Computed values

Formula & Case & Method & Remark & Result \\
\hline
adlayer of MoCp on Mo(110) & 1.75 nm² cell & rev-vdW-DF2 & not checked against measurements & mean reaction energy per adsorbate for forming the adlayer from Mo(s), CH$_{4}$(g) and H$_{2}$(g), at 0.6 nm⁻² 4.98 eV; mean reaction energy per adsorbate for forming the adlayer from Mo(s), CH$_{4}$(g) and H$_{2}$(g), at 1.7 nm⁻² 4.37 eV; mean reaction energy per adsorbate for forming the adlayer from Mo(s), CH$_{4}$(g) and H$_{2}$(g), at 2.9 nm⁻² 4.50 eV; mean reaction energy per adsorbate for forming the adlayer from Mo(s), CH$_{4}$(g) and H$_{2}$(g), at 3.4 nm⁻² 4.51 eV; mean reaction energy per adsorbate for forming the adlayer from Mo(s), CH$_{4}$(g) and H$_{2}$(g), at 4.0 nm⁻² 4.59 eV \\
amorphous oxide with a metal composition of In:Ga:Zn = 5:1:3 & O vacancy (charge +1; the missing O was bonded to 3 In and 1 Zn; nearest metals Zn at 1.8 Å, In at 2.1 Å, In at 2.2 Å, In at 2.8 Å and Zn at 3.0 Å) & HSE06 on r2SCAN geometries & not checked against measurements; a learned potential made the glass; it may ionize in a larger cell; this form is never the stable one in HSE06 & second-moment width √M$_{2}$ of the full In, Ga and H ESR hyperfine envelope 181.2 mT; overall ESR hyperfine broadening from In, Ga and H nuclei (standard deviation σ, single dominant nucleus excluded) 41.6 mT; spin participation number divided by the number of atoms in the cell (N ≈ 170) 0.081 \\